Computed values

Formula & Space group & Method & Remark & net magnetic moment μ [Bohr magnetons per atom] & lab value \\
\hline
orthorhombic Si$_{5}$O$_{4}$N$_{4}$ & Pmn2$_{1}$ & DFT-r2SCAN & - & 0.00 & - \\
orthorhombic NbNiB & Cmcm & DFT-r2SCAN & - & 0.00 & - \\
triclinic MoSn$_{15}$Ge$_{8}$Si$_{7}$Sb & P1 & DFT-r2SCAN & - & 0.00 & - \\
rhombohedral ScZr$_{2}$N & R3m & DFT-r2SCAN & - & 0.00 & - \\
orthorhombic NaMoO$_{3}$ & Pnma & DFT-r2SCAN & - & 0.00 & - \\
kesterite Li$_{2}$CuPS$_{4}$ & - & DFT-r2SCAN & - & 0.00 & - \\
hexagonal Be$_{3}$Al$_{4}$N$_{6}$ & P6$_{3}$/mmc & DFT-HSE06 & - & 0.00 & - \\
inverse spinel nickel gallate & P4$_{1}$22 & r²SCANh & - & 0.00 & - \\
Zr3Pb2N2 & P-3m1 & DFT-r2SCAN & - & 0.00 & - \\
rhombohedral Mg$_{3}$Ta$_{3}$N$_{7}$ & R3 & DFT-HSE06 & - & 0.00 & - \\
triclinic In$_{8}$Ga$_{6}$AlMoF$_{32}$ & P1 & DFT-r2SCAN & the magnetic order is undecided & 0.06 & - \\
rhombohedral Mg$_{2}$AlSbO$_{6}$ & R-3 & DFT-r2SCAN & - & 0.00 & - \\
hexagonal manganese arsenide & P6$_{3}$/mmc & DFT-r2SCAN & - & 1.97 & MnAs (phase not stated): saturation moment per atom = 1.7 μB (extrapolated to 50 at.% As and 0 K) \\
trigonal FeGaAlSe$_{4}$ & P3m1 & DFT-r2SCAN & - & 0.00 & - \\
orthorhombic lead pyrotantalate & Cmc2$_{1}$ & r²SCAN+rVV10 & - & 0.00 & - \\
Ru3Rh & P-3m1 & DFT-r2SCAN & - & 0.00 & - \\
cubic BaRu$_{4}$Sb$_{12}$ & Im-3 & DFT-r2SCAN & - & 0.00 & - \\
monoclinic KGd(CO$_{3}$)$_{2}$ & C2/c & DFT-r2SCAN & the magnetic order is undecided & 0.00 & - \\
tetragonal Ba$_{2}$Nb$_{7}$O$_{8}$S$_{2}$ & I4/mmm & DFT-r2SCAN & - & 0.00 & - \\
hexagonal Th$_{5}$Ge$_{3}$ & P6$_{3}$/mcm & DFT-r2SCAN & - & 0.00 & - \\
face-centered cubic thallium & - & DFT-r2SCAN & - & 0.00 & - \\
orthorhombic gadolinium hafnate & Pmm2 & DFT-r2SCAN & the magnetic order is undecided & 0.00 & - \\
tetragonal RbLiO & P4/nmm & r²SCAN+rVV10 & - & 0.00 & - \\
cubic Bi$_{12}$TeO$_{20}$ & I23 & DFT-PBEsol & - & 0.00 & - \\
MgNi2O4 & Imma & r²SCAN+U & - & 0.00 & - \\
trigonal Co$_{2}$NiPt$_{4}$Cu$_{2}$ & P-3m1 & DFT-r2SCAN & - & 0.00 & - \\
orthorhombic ScAlGeO$_{5}$ & Pbam & DFT-r2SCAN & - & 0.00 & - \\
trigonal Hf$_{2}$TaC$_{2}$Te & P-3m1 & DFT-r2SCAN & - & 0.00 & - \\
monoclinic LiGeSe$_{2}$ & C2/m & DFT-r2SCAN & - & 0.00 & - \\
KGe2TaO7 & P-31c & DFT-r2SCAN & - & 0.00 & - \\
CsLaCo2Ni2As4 & P-4m2 & DFT-r2SCAN & - & 0.00 & - \\
monoclinic VIO$_{5}$ & P2$_{1}$ & r²SCAN+rVV10 & - & 0.00 & - \\